DFT results

decomposition of surface-bound HCOOH to surface-bound CHOH and O on Mo(110) with 1.7 coadsorbed (CH₃)₃CN per nm², surface cell area 1.75 nm² by harmonic transition-state theory on r2SCAN+rVV10//rev-vdW-DF2 (remark: the same calculation in rev-vdW-DF2 missed its lab check on clean surfaces' barriers; any barrier to entering the layer is left out) => log10 of the reactive sticking coefficient at 300 °C, neglecting site blocking by the layer 0.0
reaction Ru(cymene)(chd)* → Ru(cyclo[CH2CHCHCHCHCH])(cymene)* + H* on Ru(10-15) precovered with 5.9 O per nm², 1.69 nm² cell, chd: 1,3-cyclohexadiene, cymene: p-cymene by harmonic transition-state theory on optB88-vdW//rev-vdW-DF2 (remark: the same calculation in rev-vdW-DF2 missed its lab check on clean surfaces' barriers; the barrier may be far too high, as the path may not begin at the reactant's lowest pose; the layer rearranges into a higher form than its reference, and a lower one may exist; the search may have missed a lower arrangement of the layer; may be too fast, as any rise to the separated fragments isn't counted) => log10 of the reactive sticking coefficient at 300 °C, neglecting site blocking by the layer 0.0
reaction Ir(cod)(Cp)* → Ir(Cp)* + cod* on Ir(211) precovered with 7.7 CO per nm², 1.82 nm² cell, cod: 1,5-cyclooctadiene by harmonic transition-state theory on RPBE//rev-vdW-DF2 (remark: the barrier may be too high, as the path starts above the reactants' lowest state; no saddle was found on the path; may be too fast, as any rise to the separated fragments isn't counted) => log10 of the reactive sticking coefficient at 300 °C, neglecting site blocking by the layer -79.5
HCOOH* dissociation to COOH* + H* on F/Rh(111) with 9.9 F atoms/nm², surface cell area 1.01 nm² by harmonic transition-state theory on rev-vdW-DF2 (remark: this method missed its lab check on clean surfaces' barriers; the barrier may be too high, as the path starts above the reactants' lowest state; any barrier to entering the layer is left out) => log10 of the reactive sticking coefficient at 300 °C, neglecting site blocking by the layer -1.3